Simulation summary

Formula; Symmetry; Case; Theory; Remark; Result
Ru2B3; P6_3/mmc, hexagonal; at the r2SCAN equilibrium geometry; PBEsol; -; Fermi velocity averaged over the Fermi surface 6.87 ×10⁵ m/s
disilicon dinitride oxide (Si2N2O); Cmc2_1, orthorhombic; interstitial hydrogen atom complexed with an interstitial hydrogen atom, charge +1, spin 1/2, about C1 symmetry, nucleus: N with 3 Si at 1.72 to 1.73 Å, 2.46 Å from the atom with the most spin; HSE06; this charge is never the stable one; site-projected net spin of p character (PAW sphere) 0.033 electrons
Te on Se's site in free-standing monolayer 1T-SnSe2; -; -; dielectric-dependent range-separated hybrid r²SCAN; such values missed their lab check; "charge-state transition level (+2/0) referenced to the VBM 0.44 eV; charge-state transition level (+2/0) under the CBM 1.92 eV; ε(+2/0) − E_vac -6.60 eV"
wurtzite ZnO with Be on 33.3% of the cation sites; -; stress-free, one quasi-random Zn32Be16O48 cell; r²SCAN+rVV10; -; "Zn effective coordination number 4.0; average bond length lav of Zn 1.955 Å; Be effective coordination number 3.8; average bond length lav of Be 1.676 Å; O effective coordination number 3.3; average bond length lav of O 1.803 Å"
gaseous triethylamine (NEt3); -; "C atom (bonded to 2 H, N and C; one of 3 alike), in the isolated-molecule limit"; r²SCAN ΔSCF on r²SCAN+rVV10 geometries; -; "C 1s CEBE (vs. vacuum, calibrated to one measured line) 291.05 eV; shift in C 1s core ionisation energy relative to carbon attached to 4 H in CH4 gas 0.21 eV; C 1s BE shift, initial-state part (reference: C bonded to 4 H in gas-phase CH4) 1.09 eV; screening contribution to the C 1s binding energy shift with respect to C bound to 4 H atoms in gaseous CH4 -0.88 eV"
amorphous indium gallium zinc oxide with an atomic ratio of In:Ga:Zn = 4:1:1; -; O atom (bonded to 1 In and 2 Ga at 1.88 to 2.14 Å), pristine structure from quench run 4; HSE06 on r²SCAN geometries; "such values missed their lab check; a learned potential made the glass"; C_Q(¹⁷O) 4.46 MHz
reaction GaFCl2(g) + e⁻ → GaCl2⁻(g) + F(g); -; -; r²SCAN-D4//ωB97X-D3(BJ); not checked against measurements; thermochemical threshold at 0 K 2.16 eV
single Pd adatom on a pseudomorphic monolayer Pd film on Cu(111); -; -; transition-state theory on r²SCAN+rVV10; "not checked against measurements; the adatom is metastable, as it's lower once it enters or rearranges the surface; the added element's arrangement is assumed; the prefactor is assumed, and may be tenfold off"; "exchange rate per path with a surface atom at 25 °C 0.0097 s⁻¹; exchange rate per path with a surface atom at 100 °C 11 s⁻¹; exchange rate per path with a surface atom at 250 °C 40000 s⁻¹; exchange rate per path with a surface atom at 400 °C 3.9e+06 s⁻¹"
Ga-Zn-O in the amorphous phase (Ga:Zn at. ratio 2:1); -; "O atom (neighbours Ga at 1.81 Å (which has 4 O), Ga at 1.90 Å (4 O), Ga at 2.14 Å (5 O); 2.38 Å from the defect) at an O vacancy (charge +1; the missing O was bonded to 2 Ga and 1 Zn; nearest metals Zn at 1.6 Å, Ga at 1.7 Å, Ga at 3.1 Å, Ga at 3.3 Å and Ga at 3.3 Å)"; LAK on r²SCAN geometries; "a learned potential made the glass; this form is never the stable one in HSE06"; "s-like net spin within the atom's PAW radius 0.006 electrons; spin-up minus spin-down p occupancy of the atom's PAW sphere 0.071 electrons"
one Si atom filling a single Ru vacancy 4.2 Å beneath the Al/Ru-terminated (110) facet of RuAl; -; -; rev-vdW-DF2; this method missed its lab check on pure metals; substitution energy of Si for Ru relative to bulk Si and bulk Ru 0.76 eV
O vacancy in low-density a-InGaZnO4 (density 5.24 g/cm³); -; S8 (168-atom structural model); HISS + transition-state theory with r²SCAN prefactors; "a learned potential made the glass; not checked against measurements"; "log₁₀(D / cm² s⁻¹) at 100 °C for EF = E_CBM, including trapping at q = 0 -31.4; log₁₀(D / cm² s⁻¹) at 200 °C for EF = E_CBM, including trapping at q = 0 -24.9; log₁₀(D / cm² s⁻¹) at 300 °C for EF = E_CBM, including trapping at q = 0 -20.7; log₁₀(D / cm² s⁻¹) at 400 °C for EF = E_CBM, including trapping at q = 0 -17.8"
a-Si3N4 with an areal density of 4.3 per nm² for NH2 and 4.3 per nm² for NH; -; "reaction [C5H7O2]* + Hf(MeCp)2Me(OMe) → Me* + [C5H7O2]Hf(MeCp)2(OMe) (Hf(MeCp)2Me(OMe) = methoxo(methyl)bis(methylcyclopentadienyl)hafnium) at a full inhibitor layer of acetylacetone (enol) (bound by Hacac + NH2* → C5H7O2* + NH3; 3.4 per nm²), less one molecule per cell,, 1.16 nm² supercell, gas pressure 10 Pa"; transition-state theory on optB88-vdW//r²SCAN+rVV10; "not checked against measurements; a higher saddle may lie on the way; an unconfirmed saddle; its edge-sharing tetrahedra may be unusually reactive; one patch of a glass that a learned potential made; the slab has a lower form; with estimated vibrations"; log10(k/s⁻¹) from the adsorbed state at 250 °C -22.9
zero-bias MIM junction of FE HfO2(001) (Pca2_1) with Rh(111) on both sides; -; 8 cation monolayers, single-domain state, abrupt contacts to face-centred cubic Rh strained onto the film, P defined relative to centrosymmetric cubic fluorite; LDA on r²SCAN+rVV10 geometries; "not checked against measurements; the electrode is strained by up to 5.8%"; out-of-plane electric field in the film (negative when opposite to the polarization) 2.1 MV/cm
Ti_4 on 2D hexagonal BN (monolayer); -; prior to any reaction with the substrate; HSE06+D3(BJ)//r²SCAN+rVV10; the same calculation in r2SCAN+rVV10 missed its lab check; energy of the heaped or upright form less the flat-lying form 0.29 eV
fluorine-doped silicate glass (SiOF) with 7 at% F (Si36F8O68 supercell); -; reaction Si-F + HBr → Si-Br + HF of one molecule with one Si-F bond, one 1.59 Å bond chosen for a low-energy saddle point, first coordination shell 1 F + 3 O around the attacked Si and 1 Si around the leaving F; r²SCAN+rVV10; the glass is a bond-switching model; "calculated gamma-point energy gap of the simulation cell before exposure to the molecule 6.39 eV; calculated reactant-state energy gap of the cell at the Gamma point (molecule alongside) 5.50 eV; calculated Eg (Γ point, TS) 5.50 eV; calculated Γ-point band gap of the product supercell 6.02 eV"
gas-phase reaction RhCp(CO)(NCMe) → RhCp(CO) + MeCN; -; NCMe: acetonitrile; r²SCAN-D4//PBE0-D3(BJ); "not checked against measurements; the program warned about an electronic state; a ground state's spin is unsure"; bond-breaking enthalpy at 298 K 144.0 kJ mol⁻¹
amorphous hydrogenated silicon carbonitride (a-SiCN:H) containing 39 at.% hydrogen (Si36N22C28H54 model); -; reaction Si-C + NH3 → Si-NH2 + H-C of one molecule with one Si-C bond, product geometry, one site chosen for a low TS energy (before reaction: bond length 1.92 Å, Si under attack bound to 2 N and 2 C, departing C bound to 1 H and 3 Si at 93°, 102° and 146° from the bond); r²SCAN+rVV10; the glass is a bond-switching model; "distance between the attacked Si and the leaving C 3.07 Å; separation between the Si under attack and the incoming molecule's N 1.73 Å; internuclear distance r from the transferred H to the N of the attacking molecule 3.76 Å; r(leaving C···transferred H) 1.09 Å"
unsupported 6-cation-layer HfO2 (001) slab cleaved from the monoclinic P21/c phase; -; uncovered surfaces, 1×2 periodic cell; r²SCAN+rVV10; this method missed its lab check; "cation interlayer relaxation Δd_1,2 vs. bulk (counted from the surface inward, top and bottom averaged) 0.8 %; cation interlayer relaxation Δd_2,3 vs. bulk (counted from the surface inward, top and bottom averaged) 0.9 %; cation interlayer relaxation Δd_3,4 vs. bulk (counted from the surface inward, top and bottom averaged) 0.9 %"
OsAl; Pm-3m, cubic; -; PBEsol + defect scattering theory; "not checked against measurements; spin-orbit coupling would change it; it's magnetic in only some functionals"; dilute-limit residual resistivity increase per at.% of excess Os, off-stoichiometry accommodated by Os antisites on the Al sublattice 6.42 μΩ cm
HfCl4 on clean NiSi(010) (Pnma setting, b the shortest axis); -; intact molecule, surface coverage 0.89 nm^-2; RPA@PBEsol//r²SCAN+rVV10; "not checked against measurements; the thin slab distorts; the surface is metastable, as it has a lower form"; adsorption energy (negative if bound) -1.69 eV
non-crystalline SiO2 with 4.1 surface OH groups per square nanometer; -; reaction O-H* + GaCl3 → O-GaCl2* + HCl, 1.45 nm² supercell, gas pressure 10 Pa; transition-state theory on rev-vdW-DF2//r²SCAN+rVV10; "this method missed its lab check on sticking probabilities; one patch of a glass that a learned potential made; the adsorbed and transition states count from slightly different forms of the surface; the reference surface relaxed to a lower form; the slab has a lower form"; "log10 of the net rate per site in s⁻¹ at 150 °C, for this reaction in the absence of competing ones 3.1; log10 of the net rate per site in s⁻¹ at 250 °C, for this reaction in the absence of competing ones 2.7; log10 of the net rate per site in s⁻¹ at 350 °C, for this reaction in the absence of competing ones 2.2; log10 of the net rate per site in s⁻¹ at 450 °C, for this reaction in the absence of competing ones 1.8"
rutile TiO2 with 2 Ga for Ti and 1 O vacancy in 8 formula units; -; lowest arrangement found, (101) film clamped to the lattice of RuO2, space group P1, the ideal rutile cell's axes; PBEsol; "not checked against measurements; for one orientation of the dopants"; "unit-cell edge length a 4.606 Å; unit-cell dimension b 4.468 Å; c lattice parameter 2.985 Å; V/Z 30.70 Å^3; largest cell-angle deviation Δθ_max from 90° 1.7 °"
a single Cu adatom on Co(0001) with a quarter monolayer of S; -; -; RPBE; "not checked against measurements; the added element's arrangement is assumed"; Ed (hopping, easiest direction) 0.514 eV
CoSi2; Fm-3m; fluorite-type structure, in tension along [221], other stresses relaxed; r²SCAN; -; "spacing of the Si-Si neighbours stretched most by the load at 0% strain in tension 2.656 Å; spacing of the Si-Si neighbours stretched most by the load at 1% strain in tension 2.676 Å; spacing of the Si-Si neighbours stretched most by the load at 2.5% strain in tension 2.707 Å; spacing of the Si-Si neighbours stretched most by the load at 5% strain in tension 2.767 Å; spacing of the Si-Si neighbours stretched most by the load at 7.5% strain in tension 2.842 Å; spacing of the Si-Si neighbours stretched most by the load at 8.8% strain in tension 2.883 Å"